Simulation summary

We ran r²SCAN+rVV10 on BiSbSeBr in R-3m and found that its shortest Bi–Se bond length is 2.84 Å, its distance between nearest antimony atoms is 2.87 Å and its shortest Bi–Br bond length is 3.06 Å. We ran r2SCAN on tetragonal PdAg2Zn in P4/mmm and found that its imaginary part of the interband dielectric function at 3 eV is 9.6 and its imaginary part of the interband dielectric function at 5 eV is 4.6. We ran r²SCAN+rVV10 on C14H12S6 in C2/c and found that its mean atomic volume is 12 Å³ per atom. We ran r2SCAN on cubic PdPtCuAl in F-43m (remark: elastically unstable) and found that its elastic stiffness C11 is 153 GPa, its elastic stiffness C12 is 216 GPa and its elastic stiffness C44 is 99.7 GPa. When tetragonal CrMn2ZnN in P4/mmm is calculated with r²SCAN with spin–orbit coupling, the magnetic anisotropy energy density is -0.52 MJ/m³ and the MCA energy is -0.067 meV per magnetic atom. We ran r2SCAN on hexagonal SrMg2Cu9 in P6_3/mmc and found that its perceptual lightness L* is 87, its a* coordinate in CIELAB color space is 3, its b* coordinate in CIELAB colour space is 7 and its C* (CIELAB color) is 8. When Eu3Ge5 in Cmcm is calculated with r2SCAN, the elastic stiffness C11 is 105 GPa, the elastic stiffness C12 is 28.6 GPa, the elastic stiffness C13 is 19.7 GPa, the elastic stiffness C22 is 95.1 GPa, the elastic stiffness C23 is 25.0 GPa and the elastic stiffness C33 is 119 GPa. We ran r2SCAN on hexagonal ScCo3B2 in P6/mmm and found that its Co quadrupolar coupling magnitude is 43.9 MHz, its highest zero-field quadrupole resonance frequency of the Co nuclei is 9.26 MHz, its principal EFG component V_zz at the B site is -0.35 ×10²¹ V/m², its EFG asymmetry (B) is 0.10, its B quadrupolar coupling magnitude is 0.347 MHz and its highest zero-field quadrupole resonance frequency of the B nuclei is 0.174 MHz. We ran r2SCAN on tetragonal Y2ScPd9 in P4/mmm and found that its avg. Bader charge (Y) is 1.73 e, its avg. Bader charge (Sc) is 1.67 e and its avg. Bader charge (Pd) is -0.57 e. We ran r2SCAN on WMoCo in Fddd and found that its bare Drude plasma energy is 2.71 eV, its minimum Drude plasma frequency over polarization directions is 2.44 eV, its lowest plasmon energy is 22.97 eV, its solar absorptivity of the opaque material is 38 %, its daylight transmission at 10 nm thickness is 12 % and its hyperbolic bandwidth is 0.00 eV. We ran r2SCAN on tetragonal Ca2Ir4ZnAs3 in P-4m2 and found that its principal EFG component V_zz at the Ca site is 1.03 ×10²¹ V/m², its EFG asymmetry (Ca) is 0.24, its Ca quadrupolar coupling magnitude is 1.01 MHz, its highest zero-field quadrupole resonance frequency of the Ca nuclei is 0.215 MHz and its principal EFG component V_zz at the Zn site is -0.04 ×10²¹ V/m². We ran r2SCAN on orthorhombic BaIr2Ge2 in Fddd and found that its imaginary part of the interband dielectric function at 3 eV is 9.6 and its imaginary part of the interband dielectric function at 5 eV is 7.7.